r2SCAN+rVV10 and r2SCAN run on GeAs2 in Pbam finished: mean longitudinal polar phonon = 25 meV
r2SCAN run on ZnAl2S4 in I-42m finished: mean longitudinal polar phonon = 48 meV
r2SCAN run on Pb2(BO3)Br in P321 finished: mean longitudinal polar phonon = 29 meV
r2SCAN+rVV10 and r2SCAN run on ordered Sn0.5Ge0.5S in Pmc21 finished: mean longitudinal polar phonon = 31 meV
r2SCAN run on CaC2 in Immm finished: mean longitudinal polar phonon = 51 meV
r2SCAN+rVV10 and r2SCAN run on Sr3Ca3As4P2 in P-62m finished: mean longitudinal polar phonon = 29 meV
r2SCAN+rVV10 and r2SCAN run on Nd2TeS2 in P-3m1 finished: mean longitudinal polar phonon = 28 meV
r2SCAN run on Hg6Si2O7 in C2/m finished: mean longitudinal polar phonon = 36 meV